First-principles data

* amorphous Ga-Zn mixed oxide with a molar Ga-to-Zn ratio of 1:1, O atom (neighbours Ga at 1.82 Å (which has 3 O), Ga at 1.83 Å (4 O), Zn at 1.96 Å (4 O); 3.1 Å from the defect) at an O vacancy (charge +1; the missing O was bonded to 2 Ga and 1 Zn; nearest metals Ga at 1.9 Å, Ga at 1.9 Å, Ga at 3.5 Å, Ga at 3.6 Å and Zn at 3.6 Å): HSE06 on r2SCAN geometries (remark: a learned potential made the glass; the structure isn't a minimum in HSE06; this form is never the stable one in HSE06) s-like net spin within the atom's PAW radius 0.004 electrons, atomic p spin population (PAW sphere) 0.050 electrons
* amorphous InGaZnO4, Zn atom (neighbours O at 1.92, 1.98 and 2.14 Å; H at 1.64 Å; nearest metal Zn at 2.72 Å; 1.64 Å from the defect) at an O vacancy holding one H (charge -1; as H on metal; the missing O was bonded to 2 In, 1 Ga and 1 Zn; nearest metals In at 1.6 Å, In at 2.0 Å, Zn at 2.2 Å, Ga at 3.3 Å and Ga at 3.4 Å): LAK ΔSCF on r2SCAN geometries (remark: not checked against measurements; a learned potential made the glass; metals trap two of the electrons, and in HSE06 such forms are almost never as stable as charge +1; without the cell's charged background, about 0.2 eV higher per unit of positive charge) Zn 2p core-level shift (CLS) from the mean Zn binding energy in the pristine film 0.13 eV
* gaseous H2O⁺, doublet, cation of: water: ωB97X-D3(BJ) harmonic vibrational wavenumber (mode 1 of 3, in increasing order) 1442 cm⁻¹, harmonic vibrational wavenumber (mode 2 of 3, in increasing order) 3373 cm⁻¹, harmonic vibrational wavenumber (mode 3 of 3, in increasing order) 3417 cm⁻¹
* reaction Ru(EtCp)(dmpd)* + H* → Ru(dmpd)* + EtCpH* on Ru(0001), EtCpH: 1-ethylcyclopentadiene, dmpd: 2,4-dimethylpentadienyl: harmonic transition-state theory on r2SCAN+rVV10//rev-vdW-DF2 (remark: the same calculation in rev-vdW-DF2 missed its lab check on barriers; the path may rise further; only an estimate, as no saddle converged) log10 of the site-normalized backward rate constant in s⁻¹ at unit coverages, 300 °C -11.7
* oxidation of the Si–Si bond in the silicon cluster model SiF3-SiH3 by HO2⁻ in aqueous solution, 3 further explicit waters, etchant at 1 mol/L, multistep oxidation: r2SCAN-D4/SMD//B3LYP-D4 (remark: this method missed its lab check; the change with temperature is unreliable) log10(k_Eyring/s⁻¹) per bond at 80 °C with 1 mol/L etchant 5.5
* MgO (Fm-3m), oxygen recoil atom, bonded to 6 Mg, 184-atom cell at 0 K, kicked about 3° off [100], 3° from pointing at a bonded neighbour, on a line that passes 0.1 Å from the Mg atom 2.1 Å ahead, one trajectory after a recoil of 106 eV: HSE06 on r2SCAN geometries (remark: not checked against measurements) stored energy of the relaxed damage 9.76 eV
* an adlayer of atomic I on Si-terminated CoSi2(111), 1.12 nm² cell: rev-vdW-DF2 work function for an areal density of 6.3 adsorbates per nm² 4.33 eV, Bader net charge per adsorbed species (mean) at 6.3/nm² -0.28 e, work function for an areal density of 7.2 adsorbates per nm² 4.23 eV, Bader net charge per adsorbed species (mean) at 7.2/nm² -0.29 e, work function for an areal density of 8.1 adsorbates per nm² 4.40 eV, Bader net charge per adsorbed species (mean) at 8.1/nm² -0.30 e
* first transition state in the aqueous cleavage of the Si-Si bond of SiHF-Si on an edge of a ten-atom cage cut from silicon and capped with H, as on a (100) face (a cluster model of silicon) by water, 3 further explicit waters, in pure water, associative path; at this point: Si-O forms and 2 H transfers: B3LYP-D4/C-PCM d(Si–Si) for the bond to the leaving group 2.356 Å, imaginary frequency magnitude 508 cm⁻¹, Si-O distance (forming bond) 1.826 Å, angle of the bond being formed to the leaving-group bond 99 °
* Ge dangling bond with two Ge back bonds and one O back bond near the Ge(001)/Al2O3 interface after H addition, 0.8 Å into the Ge from interface 1, the upper (001) face of Ge against Al2O3: r²SCAN (remark: one site in one model; this method missed its lab check) germanium-hydrogen bond length, charge state 0 1.539 Å, ωe of the Ge-H stretch, charge state 0 2078 cm⁻¹, anharmonic Ge-H stretch wavenumber, charge state 0 2014 cm⁻¹, harmonic ν(Ge-D) at q = 0 1480 cm⁻¹, anharmonic Ge-D stretching frequency, charge state 0 1447 cm⁻¹
* detachment of OH from surface-bound W(OH), with both OH and W staying adsorbed, on W(110): rev-vdW-DF2 (remark: this method missed its lab check) activation energy from the adsorbed reactant 0.86 eV
* freestanding (101)-oriented Hf0.5Zr0.5O2 thin film 3 cation layers thick, cut from the ferroelectric orthorhombic Pca2_1 phase, polar axis c, Hf and Zr in alternate planes, bare, faces named by its polarization as cut: one-shot HSE06 on r2SCAN+rVV10 orbitals and geometries (remark: not checked against measurements) total energy of the corresponding bulk phase relative to the bulk m-phase (P21/c) 66.1 meV per cation
* amorphous HfO2 surface bearing 6.7 OH groups per nm², reaction [C2H5O]* + MoO2Cl2 → Cl* + [C2H5O]MoO2Cl at a full inhibitor layer of ethanol (bound by EtOH + OH* → C2H5O* + H2O; 5.9 per nm²), 1.19 nm² cell: HSE06-D3(BJ)//r2SCAN+rVV10 (remark: not checked against measurements; from a constrained structure, not a true saddle; one patch of a glass that a learned potential made; the constraint may raise the top) apparent barrier (transition state vs. separated reactants) -0.37 eV, activation barrier relative to the adsorbed state 0.36 eV
* reaction in water in which HO2⁻ oxidizes the Ge-H bond of Ge(GeH3)2(SiH3)-H (a molecular model of SiGe), 3 further explicit waters, etchant at 1 mol/L, one-step oxidation: ωB97M-V/SMD//B3LYP-D4 (remark: this method missed its lab check) G_rel of the reactant complex (RC) at 25 °C, with the infinitely separated reactants set to zero 12.8 kJ mol⁻¹, ΔG of the product complex vs. separated reactants (25 °C) -327.7 kJ mol⁻¹
* dissociative ionization of gaseous Ta(OH)4 to Ta(OH)3⁺ + OH + 2e⁻ by electron impact: PBE0-D3(BJ)//ωB97X-D3(BJ) (remark: not checked against measurements) thermochemical threshold Eth(0 K) 10.63 eV
* beta-Si3N4, Si self-interstitial, net spin 0 μB at charge -2 and 1 μB at charge -3: DD-r2SCAN (remark: a lower electronic state was found; such values missed their lab check) E_rel (q = -2, from the q = -3 geometry) 1.48 eV, E_rel (q = -3, from the q = -2 geometry) 1.94 eV
* the gas-phase oxidative addition Ni(PF3)3 + NH3 → NiH(NH2)(PF3)3: ωB97X-D3(BJ) (remark: a species has a lower, rearranged form; a species is a high-lying triplet, not what would really form) Hirshfeld (stockholder) charge of nickel in the product -0.04 e
* GaMe3 adsorbed on bare Si(100), with buckled dimers (p(2×2)), coverage 0.85 per nm², intact: RPBE-D3//r2SCAN+rVV10 (remark: the same calculation in r2SCAN+rVV10 missed its lab check; at best metastable, as a reacted form is lower in r2SCAN+rVV10) ΔE_ads (negative means binding) -0.37 eV
* reaction AsCl2(NCO)(g) → AsCl(NCO)(g) + Cl(g): r2SCAN-D4//ωB97X-D3(BJ) (remark: not checked against measurements) bond dissociation energy at 0 K 3.19 eV
* Al3Nb (I4/mmm), (001) facet, outer planes as cut: AlNb/Al2/AlNb/Al2 at depths of 0.0/2.2/4.3/6.5 Å, axes: 3.8 × 3.8 × 8.6 Å: rev-vdW-DF2 (remark: not checked against measurements) vacuum work function 4.62 eV
* reaction Ir(C2H4)2(Cp)* + H* → Ir(C2H4)2* + CpH* on Ir(111): optB88-vdW//rev-vdW-DF2 (remark: this method puts whole depositions too far uphill) reaction energy with each species adsorbed separately -2.29 eV
* solid Ti(C5Me5)(C5H7N2)Cl2 (C5H7N2 has SMILES Cc1cc(C)[n-]n1), molecular crystal, space group P-1, 2 formula units per primitive cell: r2SCAN-D4//rev-vdW-DF2 (remark: the same calculation in rev-vdW-DF2 missed its lab check on differences between like compounds) electronic energy change on sublimation (no vibrational terms) 121.7 kJ mol⁻¹, ΔH_sub(298 K) estimated as ΔE_static − 2RT 116.7 kJ mol⁻¹, DFT-D4 dispersion term in the electronic sublimation energy 71.6 kJ mol⁻¹
* an isolated pair of neutral F and Kr atoms, lowest electronic state found, spin-unrestricted: scalar-relativistic r2SCAN ⟨S²⟩ at 1.6 Å 0.75, ⟨S²⟩ at 1.8 Å 0.75, ⟨S²⟩ at 2 Å 0.75, ⟨S²⟩ at 2.2 Å 0.75, ⟨S²⟩ at 2.4 Å 0.75
* cubic BAs (F-43m), interstitial Al: G0W0 from r2SCAN + r2SCAN relaxation energies (remark: a lower state may be missing; not converged with the cell's size; not checked against measurements) (+2/+1) CTL above the VBM 1.20 eV
* gas-phase reaction Zr(NMe2)3 → Zr(NMe2)2 + NMe2: r2SCAN-D4//PBE0-D3(BJ) (remark: not checked against measurements; a ground state's spin is unsure) ΔH_diss(298 K) of the bond 360.2 kJ mol⁻¹
* I4/mmm Pt2Si(112) with one adsorbed H atom per cell, 137 Å² surface cell: LAK + Boltzmann transport (remark: the same calculation in r2SCAN missed its lab check on pure metals) degree of diffuse electron scattering, 1 - p (0 when purely specular) 0.851, direction-averaged (ρ − ρ_bulk)·d per surface of a thick film 25.51 μΩ cm nm, Δρ·d per surface, thick-film limit, I ∥ [11-1] 22.00 μΩ cm nm, Δρ·d per surface, thick-film limit, I ∥ [1-10] 28.99 μΩ cm nm, non-specular (diffuse) scattering cross section per defect 6.9 Å², Δ(ρd) at 1 defect/nm², relative to the clean surface 2.08 μΩ cm nm
* SiH4 adsorbed on the α-cristobalite SiO2 (101) surface (4.9 single silanols nm⁻²), coverage 0.61 per nm², intact: HSE06-D3//r2SCAN+rVV10 (remark: the same calculation in r2SCAN+rVV10 missed its lab check) ΔE_ads (negative means binding) -0.27 eV
* lone Re atom on free-standing graphene with a divacancy edge-decorated by one H per rim atom (4 rim atoms), where it lands: r2SCAN+rVV10 (remark: this method missed its lab check) vertical distance from the sheet midplane 1.59 Å
* gas-phase ligand exchange RhCp(CO)2 + Al(CH3)3 → Rh(CH3)(CO)2 + Al(CH3)2Cp: ωB97X-D3(BJ) ΔS_rxn at 298 K and 1 bar 22.0 J/(mol K), ZPE correction to ΔH_rxn -1.2 kJ mol⁻¹
* ordered Ge0.25Si0.75 (P-4m2), Na interstitial defect, an ordered alloy, in the growth that favours it most, with chemical potentials relative to the elements of -0.42 eV for Na: r2SCAN with HSE06 band edges + a hydrogenic model with r2SCAN's band mass (remark: a lower state may be missing; not checked against measurements) formation energy E_f of the defect with charge 0 for a Fermi level at the top of the valence band 2.15 eV
* gas-phase reaction SiHMe3 + H2O → SiMe3(OH) + H2: transition-state theory on r2SCAN-D4//PBE0-D3(BJ) (remark: not checked against measurements; the barrier from the reactants' complex may be much higher) decadic logarithm of the rate per molecule (s⁻¹) at T = 200 °C with 100 Pa of the co-reactant -12.9, decadic logarithm of the rate per molecule (s⁻¹) at T = 300 °C with 100 Pa of the co-reactant -10.1, decadic logarithm of the rate per molecule (s⁻¹) at T = 400 °C with 100 Pa of the co-reactant -8.2
* direct CO dissociation (CO* → C* + O*) on O-covered Mo(110) with 10.7 O adatoms per nm² before reaction, 1.12 nm² cell: harmonic transition-state theory on RPBE//rev-vdW-DF2 (remark: the layer has a lower arrangement that the search missed; the layer rearranges into a higher form than its reference, and a lower one may exist; any barrier to entering the layer is left out) log10 of the unblocked reaction probability per gas-surface encounter at 300 °C (no blocking by the layer) -7.7
* N(CH3)2* dissociation into CH3NCH2* and H* on the Si-terminated C49-TiSi2(021) surface (a < c < b): harmonic transition-state theory on r2SCAN+rVV10//rev-vdW-DF2 (remark: the same calculation in rev-vdW-DF2 missed its lab check on barriers) log10 of the forward rate constant in s⁻¹ at 200 °C -0.9, log10 of the forward rate constant in s⁻¹ at 300 °C 1.5, log10 of the forward rate constant in s⁻¹ at 400 °C 3.2, log10 of the site-normalized backward rate constant in s⁻¹ at unit coverages, 300 °C 2.8